formula & symmetry & theory & DOS at the Fermi level [per eV per atom] \\
\hline
RhFe$_4$V & No. 65 & r2SCAN & 0.62 \\